Simulation summary

Calculations on Ti3MnCo2 [P4/mmm] with DFT-r2SCAN yield an average imaginary part of the interband relative permittivity (800–2500 nm) of 19. With DFT-r2SCAN, we obtain for Ba2Ir2Ge2B [C2/m] an average imaginary part of the interband relative permittivity (800–2500 nm) of 14. With DFT-r2SCAN, we obtain for orthorhombic PtRh₂ [Immm] an average imaginary part of the interband relative permittivity (800–2500 nm) of 60. With DFT-r2SCAN, we obtain for hexagonal CuY₂As₂ [P6₃/mmc] an average imaginary part of the interband relative permittivity (800–2500 nm) of 6.2. With DFT-r2SCAN, we obtain for hexagonal AlTi₄C₂P [P6̄m2] an average imaginary part of the interband relative permittivity (800–2500 nm) of 21. With DFT-r2SCAN, we obtain for orthorhombic SnAuNa₄ [Fmmm] an average imaginary part of the interband relative permittivity (800–2500 nm) of 17. Calculations on Hf2CuC [Cmcm] with DFT-r2SCAN yield an average imaginary part of the interband relative permittivity (800–2500 nm) of 27. With DFT-r2SCAN, we obtain for trigonal ordered Hf₀.₅Zr₀.₅Sb₀.₅P₀.₅ [P3̄m1] an average imaginary part of the interband relative permittivity (800–2500 nm) of 35. With DFT-r2SCAN, we obtain for orthorhombic InAgPt₂ [Cmmm] an average imaginary part of the interband relative permittivity (800–2500 nm) of 19. Calculations on Sc2AuSi3 [Fmmm] with DFT-r2SCAN yield an average imaginary part of the interband relative permittivity (800–2500 nm) of 27. With DFT-r2SCAN, we obtain for tetragonal ZrSc₂P₂ [P4/mbm] an average imaginary part of the interband relative permittivity (800–2500 nm) of 25. With DFT-r2SCAN, we obtain for tetragonal GaIr₂TiLa [I4̄m2] an average imaginary part of the interband relative permittivity (800–2500 nm) of 35.